DFT results

compound  symmetry  case  functional  remark  result
GaAlSb2  P-4m2  Fe on Ga's site, an ordered alloy, in the growth that favours it most, with chemical potentials relative to the elements of -0.1 eV for Fe and -0.41 eV for Ga  r²SCAN+rVV10 with HSE06 band edges  the defect may not keep this charge in a larger cell; not checked against measurements  E_form at the VBM (q = +1) 2.09 eV
AlAs (110) surface, otherwise clean  -  reaction Al(CH3)2* → AlCH3* + CH3* (decomposition of an adsorbed fragment; the group's CH3 moves to a surface Al atom that is bonded to its site, and its Al atom bonds to a surface As atom that is two bonds from its site) at two bonded surface atoms (Al-CH3 and As-Al(CH3)2), A = 1.36 nm² per surface cell  HSE06-D3(BJ)//r²SCAN+rVV10  not checked against measurements; the surface rearranged as it relaxed  reaction energy, E(products) − E(reactants) -0.02 eV; best-site reaction energy to the product, among the sites sampled -0.17 eV